amorphous InGaZnO_x (In/Ga/Zn molar ratio 3/1/2), O atom (bonded to 1 In, 2 Ga and 1 Zn; 3.41 Å from the defect) at interstitial H (charge +1; as a hydroxyl; nearest metals Zn at 2.5 Å, Ga at 2.5 Å, In at 2.6 Å, In at 2.8 Å and In at 2.9 Å) by r2SCAN meta-GGA (remark: such values missed their lab check; a learned potential made the glass; the sign means little, as η is near 1) => quadrupole coupling C_Q of ¹⁷O -2.70 MHz, field-gradient asymmetry η 0.93